Computed values

Q: What does hybrid DFT (HSE06) give for a lithium–manganese defect pair (Li_{Ga}–Mn_{Ga}) in wurtzite GaN (P6₃mc) (charge 0, spin 1, about Cs symmetry, nucleus: Mn with 4 N at 1.71 to 1.84 Å, part of the defect and with the most spin) (remark: transition-metal guests' couplings missed their lab check; the orbital term is left out, and may be large)?
A: The isotropic hyperfine constant a of ⁵⁵Mn is -77.2 MHz and the ⁵⁵Mn anisotropic hyperfine coupling b (A∥ = a + 2b) is -25.7 MHz.